Calculated properties

Task: estimate the LAK on r²SCAN geometries result for an O atom (bonded to 4 In at 2.18 to 2.27 Å) in a-InGaZnO₄ (cooling rate 270 K/ps) (defect-free, quenched sample 8) (remark: such values missed their lab check; a learned potential made the glass).
Answer: quadrupole coupling C_Q of ¹⁷O -1.82 MHz